{"formula": "PtSi deposition on the Si-terminated (011) face of PtSi (indexed with b < a < c) by thermal ALD with successive exposures to PtCl₂(CO)₂ and SiH₃CH₃", "case": "doses: 10 Pa for 2 s then 100 Pa for 10 s, with 5 s purges", "xc": "a mean-field microkinetic model on r2SCAN+rVV10//rev-vdW-DF2 (worse than guessing on published processes)", "remark": "this model missed its lab check; growth from the precursor alone may be false; the model has no sink for the precursor's carbon, so any that stays limits growth; some by-products' volatility is assumed; saturation is unsure, as dense layers rebuild the surface; no growth of PtSi, with solid C favoured; that may be false, as this functional puts deposition too far uphill", "net GPC (Pt, 100 °C) [atoms/nm²]": 0.00, "net GPC (Si, 100 °C) [atoms/nm²]": 0.00}